{"formula": "monoclinic B2Al2NP3", "sg": "C2", "xc": "PET-OMAD-S (machine-learned potential)", "formation energy per atom [eV per atom]": -0.4}
{"formula": "orthorhombic AgGaSTe", "sg": "I2_12_12_1", "xc": "GW (G0W0 from HSE06)", "theoretical energy band gap [eV]": 1.8}
{"formula": "tetragonal Fe2Ni3Ag", "sg": "P4/mmm", "xc": "GGA-PBEsol", "remark": "without LO-TO splitting", "highest optical phonon frequency at Γ [1/cm]": 291}
{"formula": "trigonal Li2HfP2", "sg": "P-3m1", "xc": "PET-MAD-S 1.6 (machine-learned potential)", "Hill shear modulus [GPa]": 56.48, "Young's modulus (Voigt–Reuss–Hill average) [GPa]": 133.2, "elastic stiffness constant C11 [GPa]": 156.3, "elastic stiffness constant C12 [GPa]": 37.24, "elastic stiffness constant C13 [GPa]": 32.01, "elastic stiffness constant C33 [GPa]": 115.2}
{"formula": "PdPt3", "sg": "I4/mmm", "case": "on the lattice of PdCu3", "xc": "GGA-PBEsol", "lowest zone-centre optic mode frequency (negative when imaginary) [1/cm]": 189.4, "ρ_ph(300 K) in the ab plane [μΩ-cm]": 4.329, "phonon contribution to the c-axis resistivity at 300 K [μΩ-cm]": 5.775, "λ_e-ph": 0.302, "electron mean free path at 300 K [nm]": 10.62}
{"formula": "monoclinic Hf2ZrIr6Pt3", "sg": "C2/m", "xc": "GGA-PBEsol", "D(E) averaged from about 0.4 eV below to about 0.4 eV above E_F [states/eV per atom]": 0.512}
{"formula": "hexagonal copper(III) fluoride", "sg": "P6_322", "xc": "BLYP+D3(BJ)", "V/N [Å³ per atom]": 11}
{"formula": "tetragonal CaSiAs2", "sg": "I-42d", "xc": "TPSS", "electron band mass [m0]": 0.45}